First-principles data

antiferrodistortive strontium titanate, platinum at the titanium position, charge +1, spin 1/2, about C1 symmetry, nucleus: Pt with 6 O at 1.93 to 1.99 Å, part of the defect and with the most spin by HSE (remark: transition-metal guests' couplings missed their lab check; much of the isotropic part may be the PAW potential's error; some of the distortion may be the host's own; the orbital term is left out, and may be large) → ¹⁹⁵Pt principal hyperfine coupling constant (smallest in magnitude) -403 MHz, principal component of A(¹⁹⁵Pt) with the middle absolute value -408 MHz, platinum-195 hyperfine interaction principal value of largest magnitude -1053 MHz, ¹⁹⁵Pt isotropic hyperfine constant from core spin polarization -979 MHz